Computed values

Crystal; Symmetry; System; Functional; Remark; Result
AgLaZn₂; Fm3̄m; -; DFT-HSE06; -; "density of states within about 0.2 eV of the Fermi level 0.356 states/eV per atom; mean Fermi velocity 5.025 10⁵ m/s"
Ag₂GaS₄Sr; I4̄2m; -; LDA (VWN); -; density of states within about 0.2 eV of the Fermi level 0.352 states/eV per atom
Al₂Mg₆N; Fm3̄m; cell parameters taken from Mg₆Ga₂N; DFT-PBEsol; -; density of states within about 0.2 eV of the Fermi level 0.434 states/eV per atom
AsSiTe₂Zr₂; P4̄m2; -; r2SCAN+D3(BJ); -; density of states within about 0.2 eV of the Fermi level 0.231 states/eV per atom
HfNi2Si2; I4/mmm; -; HISS; -; density of states within about 0.2 eV of the Fermi level 0.299 states/eV per atom
HfCr2SiC4; P3m1; -; DFT-r2SCAN; doubtful: the average over energy may be far from the value at the Fermi level itself, and can even change the other way; density of states within about 0.2 eV of the Fermi level 0.387 states/eV per atom
IrPt4; I4/m; -; MS-PBEl; -; density of states within about 0.2 eV of the Fermi level 1.452 states/eV per atom
Fe₂MnTi₃; P4/mmm; pressure: 4 GPa; SCAN; -; "density of states within about 0.2 eV of the Fermi level 0.478 states/eV per atom; spin polarisation near the Fermi level -53.75 %; largest spin moment on one atom 0.814 μB"
Ca2MnO2Cl2; I4/mmm; -; DFT-r2SCAN; -; "density of states within about 0.2 eV of the Fermi level 0.218 states/eV per atom; spin polarisation near the Fermi level -73.76 %; largest spin moment on one atom 4.087 μB"
CuNi₂PdSc₄; R3̄m; (101̄0)-plane biaxial strain: +1%, cell clamped out of plane; r2SCAN+rVV10; -; "density of states within about 0.2 eV of the Fermi level 0.623 states/eV per atom; energy relative to the unstrained cell 2.699 meV/atom; mean in-plane stress, positive in tension 2.501 GPa"
AgHfSi; P6̄m2; -; rSCAN; -; "density of states within about 0.2 eV of the Fermi level 0.477 states/eV per atom; mean Fermi velocity 3.138 10⁵ m/s"
CN₂TaZr₂; I4mm; -; DFT-HSE06; -; density of states within about 0.2 eV of the Fermi level 0.243 states/eV per atom
Ga₃Mg; P4/mmm; -; DFT-PBEsol; -; "density of states within about 0.2 eV of the Fermi level 0.348 states/eV per atom; mean Fermi velocity 12.70 10⁵ m/s; shear modulus (Hill average) 15.18 GPa; Young's modulus (Hill average) 41.90 GPa; elastic constant C11 76.12 GPa; elastic constant C12 48.47 GPa"
germanium diselenide; P6₃mc; (0001)-plane biaxial strain: -4.5%, cell clamped out of plane; DFT (LDA); doubtful: it relaxed to a cell whose proportions differ from the given one's by over 8%; "density of states within about 0.2 eV of the Fermi level 0.284 states/eV per atom; energy relative to the unstrained cell 52.44 meV/atom; mean in-plane stress, positive in tension -9.615 GPa"
TaW₂; Cmme; -; HSE03+SOC; -; density of states within about 0.2 eV of the Fermi level 0.492 states/eV per atom
Ga₂ScZr₃; P4̄m2; -; HSE03; -; density of states within about 0.2 eV of the Fermi level 0.621 states/eV per atom